Computed values

Compound & Space group & System & Functional & Remark & Result \\
\hline
Sc4SnC2Se & P-6m2 & (11-20) surface, 3.4 Å film & HSE06 hybrid DFT & doubtful & calculated band gap 0.72 eV \\
CsCaI$_{3}$(10$\bar{1}$0) surface & R$\bar{3}$c & 10.0 Å film & DFT (PBEsol) & - & electron affinity 2.23 eV \\
YSc$_{2}$S$_{3}$(11$\bar{2}$0) surface & P$\bar{3}$m1 & 7.4 Å film & DFT (PBEsol) & - & density of states within about 0.2 eV of the Fermi level 0.525 states/eV per atom \\
Cs3TaO4 & I-42m & - & DFT (PBEsol) & - & lowest optical phonon at the zone centre (negative if imaginary) 33.81 cm⁻¹ \\
K4BaU3O12 & Im-3m & V substituting for U, 1 in 6 & HSE06 hybrid DFT & - & calculated widest gap near the Fermi level 2.360 eV; calculated gap between filled and empty levels 0.000 eV; net spin moment of the cell 1 μB; largest spin moment on one atom 0.173 μB \\
NaCu$_{3}$ZrTeSeS$_{2}$ & Cm & - & DD-RSH-CAM+SOC & - & calculated band gap 2.94 eV \\
NbIr$_{2}$Rh & P4/mmm & - & DFT (PBEsol) & - & bulk modulus 325 GPa \\
Zr2FeAl3 & R-3m & Sc substituting for Zr, 1 in 8 & r2SCAN meta-GGA & - & lattice constant a 5.282 Å; lattice constant c 12.67 Å; mean distance from the doped site to its 16 nearest neighbours 3.112 Å; change in volume per atom 0.036 % \\
NdScO$_{4}$ & Cm & - & HSE06 hybrid DFT & - & largest spin moment on one atom 2.868 μB \\
Heusler ScAu$_{2}$Al & - & neutral vacant Au site, 32-atom cell, from the pure elements & HSE06 hybrid DFT & doubtful: it includes the strain energy of another functional's geometry & defect formation energy 1.13 eV \\
TaW2MoAs6 & Cm & neutral W vacancy (6-fold site), 30-atom cell, from the pure elements & rev-vdW-DF2 & doubtful: it includes the strain energy of another functional's geometry & defect formation energy 1.54 eV \\
B20 NiSi(0 0 1) surface & - & 6.7 Å film & BLYP & doubtful: it includes the strain energy of another functional's geometry & surface energy 0.15 J/m2 \\